| Crystal | Space group | System | Method | Work function [eV] |
|---|---|---|---|---|
| hexagonal LaSi2 | P6/mmm | (11-20) slab | PBE | 3.53 |
| breithauptite (NiSb) | P63/mmc | (20-21) surface, no spin | r2SCAN+rVV10 | 4.71 |
| cubic La2IrAu | Fm-3m | (1 1 0) slab | r2SCAN+rVV10 | 2.82 |
| CaAc3 | Pm-3m | (110) surface | PBE | 2.81 |
| ThRh2Si2 | I4/mmm | (103) surface | r2SCAN | 3.94 |
| BaAuIn | Pnma | (210) surface | r2SCAN | 2.80 |
| hexagonal Pd9P | P-62m | (10-10) slab | r2SCAN | 4.57 |
| rock-salt SnAs | - | (2 1 0) slab | PBE | 4.38 |
| NbAu2 | P6/mmm | (10-11) surface | r2SCAN | 4.71 |
| tetragonal PaAsSe | P4/nmm | (0 0 1) slab | r2SCAN+rVV10 | 4.06 |
| CsCl-type IrAl | - | (2 1 0) slab | PBE | 4.55 |
| Hf2Ni | I4/mcm | (211) surface, no spin | r2SCAN | 4.09 |
| BaIrBe2 | R-3m | (0001) surface | r2SCAN | 1.66 |
| PrCoGe | P4/nmm | (001) surface | r2SCAN | 2.12 |
| Zr9Pb2C8 | R-3m | (0001) surface | r2SCAN+rVV10 | 4.90 |
| rhombohedral Au3P2 | R-3m | (10-10) slab | r2SCAN | 5.33 |